DFT results

ZnLi₂SiSe₂Te₂ (#5) by PBEsol -> formation enthalpy -0.6 eV atom⁻¹
BaVAs2O8 (C2/m) by PBEsol -> formation enthalpy -1.9 eV atom⁻¹
AuLa₂ (#62) by SG4 (remark: doubtful: it includes the strain energy of another functional's geometry) -> formation enthalpy -0.5 eV atom⁻¹
La₂MgP₂ (#127) by HSE06 (remark: doubtful: it includes the strain energy of another functional's geometry) -> formation enthalpy -1.3 eV atom⁻¹
AgV₄Te₈ (#216) by r2SCAN -> formation enthalpy -0.4 eV atom⁻¹
Fe₂LaPN (#63) by PBEsol -> formation enthalpy -1.0 eV atom⁻¹
Hg₅CdMg₂Se₂Te₆ (#1) by PET-MAD-S 1.6+D3(BJ) (machine-learned potential) -> formation enthalpy -0.5 eV atom⁻¹
CsCl-type CsH (#221) by vdW-DF-C09 -> formation enthalpy -0.5 eV atom⁻¹ [observed: CsH (Fm-3m): formation enthalpy -12 kcal/mol, or -0.26 eV/atom (298 K)]